{"compound": "C23H28N2O5", "space_group": "C2", "method": "HSE06", "calculated Eg [eV]": 4.81}
{"compound": "alpha-zirconium(II) iodide", "measured": "band gap 0.1 eV (α (β-MoTe2 type), approximate, electrical)", "method": "HSE06", "calculated Eg [eV]": 0.65}